TaNi2Al2Ge in I4/mmm; DFT (PBEsol) (remark: doubtful: the cell and its end members may not have kept one structure); energy of mixing from TaNi2Al3 and TaNi2Ge3 in the P4/mmm structure -42.83 meV/atom